A Sc substitutional on Ge (ScGe) in germanium disulphide (space group #137) (1 in every 8 substituted) was studied in HISS, where its computed largest spacing between adjacent energy levels near the Fermi level equals 2.009 eV, its computed energy gap between occupied and unoccupied states equals 0.000 eV and its largest local magnetic moment (spin contribution) equals 0.216 μB. Measurements on undoped GeS2 (phase not stated) find a band gap of 3.4 eV.
Cu substituting for Mg in Mg2HgZnSe4 (space group I-42m) (1 in 8) was studied in M08-SO, where its computed largest spacing between adjacent energy levels near the Fermi level equals 1.379 eV, its computed energy gap between occupied and unoccupied states equals 0.000 eV, its net spin magnetisation per cell equals 1 μB and its largest local magnetic moment (spin contribution) equals 0.185 μB.
Within DSH, a N substitutional on O (NO) (2-fold site) in BaCl$_2$O$_8$ (space group #70) (1 in every 32 substituted) (remark: doubtful) is found to have a computed largest spacing between adjacent energy levels near the Fermi level of 5.713 eV.
Within DD-RSH-CAM, a neutral F vacancy in RbLiSnF6 (space group P312) (27-atom cell) (remark: doubtful) is found to have a computed largest spacing between adjacent energy levels near the Fermi level of 5.636 eV.
A Cr substitutional on Mg (CrMg) in magnesium aluminium oxide (space group #141) (1 in every 4 substituted) was studied in DFT-HSE06 (remark: doubtful), where its computed largest spacing between adjacent energy levels near the Fermi level equals 2.978 eV.
Within DFT-r2SCAN, a neutral F self-interstitial (F$_{\mathrm{i}}$) in AgCaF$_4$ (space group #15) (24-atom supercell) (remark: doubtful) is found to have a computed largest spacing between adjacent energy levels near the Fermi level of 3.912 eV.
F$_6$PdSr (space group #166) was studied in B3LYP, where its computed largest spacing between adjacent energy levels near the Fermi level equals 4.461 eV and its computed energy gap between occupied and unoccupied states equals 4.461 eV.
Within r²SCAN+rVV10, a Se substitutional on P (SeP) (next to 1 Al and 3 Ga) in AlBGa$_2$P$_4$ (space group #156) (1 in every 16 substituted) is found to have a computed largest spacing between adjacent energy levels near the Fermi level of 1.077 eV and a computed energy gap between occupied and unoccupied states of 0.000 eV.